Simulation summary

Formula  Symmetry  Theory  Remark  Mixing energy relative to MgCN2 and BaCN2 in the R-3m structure [meV/atom]
BaMgC2N4  P2/m, #10  TM  doubtful: the cell and its end members may not have kept one structure  92.95